DFT results

formula, symmetry, method, result
Nb6Cu5Rh, "C2/m, monoclinic", r2SCAN, computed energy gap 0.00 eV
MnCoRuSn, "Pmmm, orthorhombic", MACE-MPA-0 (machine-learned potential), atomic volume 14.5 Å³/atom